Σ67 (337)[1-10] symmetric tilt grain boundary in rock-salt HfN | LAK + Landauer transport (remark: the same calculation in r2SCAN missed its lab check on pure metals' clean boundaries) | area-specific resistance: 2.37 fΩ m² | R̄: 72.9 % | Landauer conductance per unit area: 0.3080 ×10¹⁵ S/m²